InPd2Te3 (space group P-3m1, #164) by r²SCAN+rVV10 => worst-axis ρ_0λ 28.1 ×10⁻¹⁶ Ω m²
Rb3Ag2CrF9 (space group P-3m1) by r²SCAN+U => worst-axis ρ_0λ 309 ×10⁻¹⁶ Ω m², transport spin polarization P_t -100 %
Al2Ru2CaB (space group P4/mmm, #123) by r²SCAN => worst-axis ρ_0λ 16.5 ×10⁻¹⁶ Ω m²
CuV5 (space group Cmmm, #65) by r²SCAN => worst-axis ρ_0λ 16.8 ×10⁻¹⁶ Ω m²
Ga4NiHf (space group Cmcm, #63) by r²SCAN => worst-axis ρ_0λ 22.6 ×10⁻¹⁶ Ω m²
RuFe3Zr4 (space group P4/mmm, #123) by r²SCAN => worst-axis ρ_0λ 44.3 ×10⁻¹⁶ Ω m²
Ti6RhN4 (space group Cmcm, #63) by r²SCAN => worst-axis ρ_0λ 20.8 ×10⁻¹⁶ Ω m²
Cu2Pd5Ti5 (space group C2/m, #12) by r²SCAN => worst-axis ρ_0λ 57.6 ×10⁻¹⁶ Ω m²
Pd5La2Si3 (space group Cmc21, #36) by r²SCAN => worst-axis ρ_0λ 39.8 ×10⁻¹⁶ Ω m²
PdYbGe (space group Imm2, #44) by r²SCAN => worst-axis ρ_0λ 38.5 ×10⁻¹⁶ Ω m², transport spin polarization P_t 6 %
Zn2Au2AgCu2 (space group C2/m, #12) by r²SCAN => worst-axis ρ_0λ 13.0 ×10⁻¹⁶ Ω m²
ScAmSe3 (space group Cmcm) by r²SCAN => worst-axis ρ_0λ 78.6 ×10⁻¹⁶ Ω m², transport spin polarization P_t 85 %
AgPd8Ni2 (space group C2/m, #12) by r²SCAN => worst-axis ρ_0λ 14.7 ×10⁻¹⁶ Ω m², transport spin polarization P_t 46 %
PtMgSr (space group P4/nmm, #129) by r²SCAN => worst-axis ρ_0λ 38.6 ×10⁻¹⁶ Ω m²
NiHfScSi2 (space group C2/m, #12) by r²SCAN => worst-axis ρ_0λ 24.6 ×10⁻¹⁶ Ω m²
Ti5RhPt2 (space group P-4m2) by r²SCAN => worst-axis ρ_0λ 25.6 ×10⁻¹⁶ Ω m²
ordered Zr0.5Ti0.5Fe (space group P4/mmm, #123) by r²SCAN => worst-axis ρ_0λ 9.08 ×10⁻¹⁶ Ω m², transport spin polarization P_t 23 %
TiAuZn4 (space group P6/mmm) by r²SCAN => worst-axis ρ_0λ 20.2 ×10⁻¹⁶ Ω m²
SnAu4MgSc2 (space group R-3m, #166) by r²SCAN => worst-axis ρ_0λ 16.1 ×10⁻¹⁶ Ω m²
Sn2Au3Sb (space group C2/c, #15) by r²SCAN => worst-axis ρ_0λ 26.7 ×10⁻¹⁶ Ω m²
In3PtRh2La3 (space group P-62m, #189) by r²SCAN => worst-axis ρ_0λ 35.9 ×10⁻¹⁶ Ω m²
Ni3Te2 (space group R32, #155) by r²SCAN => worst-axis ρ_0λ 19.3 ×10⁻¹⁶ Ω m²
InCrTi2 (space group P4/mmm, #123) by r²SCAN => worst-axis ρ_0λ 105 ×10⁻¹⁶ Ω m²
LaRh2Sn (space group Pmmn) by r²SCAN => worst-axis ρ_0λ 85.1 ×10⁻¹⁶ Ω m²